Computed values

Zr2S3Se (P-3m1, trigonal) was studied in vdW-DF3-opt2, where its computed smallest direct gap equals 0.771 eV. NbCr7 (I4/mmm, tetragonal) was studied in HSE06 (remark: without LO-TO splitting), where its highest zone-center phonon frequency equals 366 cm-1.